Computed values

crystal  symmetry  system  theory  remark  result
α-Si$_{3}$N$_{4}$  -  oxygen interstitial ($\mathrm{O_{i}}$)  DD-RSH-CAM  -  O–N nearest-neighbour bond length for charge +1 1.34 Å; O–N nearest-neighbour bond length for charge 0 1.44 Å; O–Si nearest-neighbour bond length for charge -2 1.69 Å
wurtzite AlN  P63mc  interstitial O  HSE06 hybrid DFT  -  O–N nearest-neighbour bond length for charge +1 1.36 Å; O–N nearest-neighbour bond length for charge 0 1.46 Å; O–Al nearest-neighbour bond length for charge -2 1.81 Å
YAl$_{3}$N$_{4}$  Cm  oxygen interstitial ($\mathrm{O_{i}}$), ordered phase of the alloy  DD-RSH-CAM  -  O–N nearest-neighbour bond length for charge 0 1.49 Å; O–Al nearest-neighbour bond length for charge -2 1.73 Å
ordered Sc$_{0.125}$Al$_{0.875}$N  Cm  oxygen interstitial ($\mathrm{O_{i}}$), ordered phase of the alloy  r2SCAN meta-GGA  -  O–N nearest-neighbour bond length for charge +1 1.39 Å; O–N nearest-neighbour bond length for charge 0 1.50 Å; O–Al nearest-neighbour bond length for charge -2 1.84 Å
substitutional O at the B site with an adjacent H adatom in a freestanding h-BN monolayer  -  -  HSE06 hybrid DFT  the same atoms are lower as another defect; such sites, shapes and spins missed their lab check  d(O–N) to the nearest neighbour at q = 0 1.43 Å; atomic charge of O by Bader partitioning, total charge 0 -0.39 e; d(H–N) to the nearest neighbour at q = 0 1.00 Å; atomic charge of H by Bader partitioning, total charge 0 0.40 e; total magnetic moment (spin only) in charge state -1 1 μB; d(O–N) to the nearest neighbour at q = -1 1.29 Å
wurtzite GaN  P6$_{3}$mc  oxygen interstitial ($\mathrm{O_{i}}$)  DD-RSH-CAM  -  O–N nearest-neighbour bond length for charge +1 1.34 Å; O–N nearest-neighbour bond length for charge 0 1.44 Å; O–Ga nearest-neighbour bond length for charge -2 1.86 Å